According to optB88-vdW//rev-vdW-DF2, the loss of one H atom from adsorbed CH₃CH₂I to the Ru(0001) surface, leaving CH₃CHI* and H*, at an oxygen precoverage of 9.8 atoms per nm² (slab area 1.02 × 10⁻¹⁴ cm² per cell) (remark: the same calculation in rev-vdW-DF2 missed its lab check on clean surfaces' barriers; the layer rearranges into a higher form than its reference, and a lower one may exist; any barrier to entering the layer is left out) has an E_TS − E(gas-phase reactant) of 0.16 eV.

According to rev-vdW-DF2, the reaction CH3CH2I* → CH2CH2I* + H* on Mo(110) precovered with 3.6 PF3 per nm² (1.12 nm² cell) (remark: this method missed its lab check on clean surfaces' barriers; any barrier to entering the layer is left out; the saddle is mainly another motion than the bond's breaking; further bonds break past the saddle) has an E_TS − E(gas-phase reactant) of -1.50 eV.

According to r²SCAN+rVV10//rev-vdW-DF2, the reaction Rh(acac)(cod)* → Rh(cod)* + acac* on Rh(111) precovered with 10.2 Si per nm² (1.57 nm² cell, acac: acetylacetonate, cod: 1,5-cyclooctadiene) (remark: the same calculation in rev-vdW-DF2 missed its lab check on clean surfaces' barriers; only an estimate, as no saddle converged; the slab's lower magnetic state isn't used) has an E_TS − E(gas-phase reactant) of -3.97 eV.